Computed values

crystal  symmetry  method  average volume per atom [A^3/atom]
Pt6TeSe5  No. 155  r2SCAN meta-GGA  20